r2SCAN ΔSCF on r2SCAN+rVV10 geometries gives a Si atom (bonded to H, and to 3 Mo of the surface) of intact adsorbed Si2H6 on bare Mo(110) (coverage 0.89 per nm²) (remark: not checked against measurements; partly dissociated, with a bond stretched by over 18%; at best metastable, as a reacted form is lower) a core-level Si 2p3/2 binding-energy shift (relative to Si bonded to 3 H and Si in gaseous Si2H6, after adding the adsorbate-free surface's work function) of -2.06 eV, an initial-state part of the Si 2p3/2 shift (relative to Si bonded to 3 H and Si in gaseous Si2H6, after adding the adsorbate-free surface's work function) of 1.14 eV and a final-state (screening) part of the Si 2p3/2 shift (relative to Si bonded to 3 H and Si in gaseous Si2H6, after adding the adsorbate-free surface's work function) of -3.20 eV.

scalar-relativistic r2SCAN gives a two-atom system of uncharged Si and Co in free space (state: lowest found, energy reference: free atoms) (remark: not checked against measurements) an interaction energy (0.2 Å apart) of 7237.8 eV, an interaction energy (0.25 Å apart) of 4611.7 eV, an interaction energy (0.3 Å apart) of 3012.0 eV, an interaction energy (0.35 Å apart) of 2035.5 eV, an interaction energy (0.4 Å apart) of 1423.4 eV and an interaction energy (0.45 Å apart) of 1021.7 eV.